First-principles data

CHOH on acac-precovered Mo(321) (1.8 acac/nm²), 1.67 nm² cell, acac: acetylacetonate; optB88-vdW//rev-vdW-DF2 (remark: the same calculation in rev-vdW-DF2 missed its lab check on clean surfaces; the layer has a lower arrangement that the search missed); formation energy taking CH4(g), H2O(g) and H2(g) as reference states: 0.97 eV